Simulation summary

vdW-DF3-opt1 gives the (110) surface of MgCdSSe (space group P4/mmm) (16.3 Å film) (remark: doubtful) a work function Φ of 5.09 eV.

HISS predicts that CoNiCu(110) (space group P4mm) (5.2 Å thick) has a magnetization M of 0.93 μB/atom.

LDA gives La substituting for Hf in HfNi2Si2 (space group I4/mmm) (1 in 5) a near-Fermi-level density of states (DOS, window half-width ≈ 0.4 eV) of 0.577 states/eV per atom.

BEEF-vdW predicts that a (10$\bar{1}$0)-cut slab of ScZr$_2$Zn$_6$ (film thickness ca. 13 Å, Miller–Bravais indices {11-20} in the hexagonal parent, Mg substitution at the outermost Zn positions) has a work function Φ of 4.05 eV.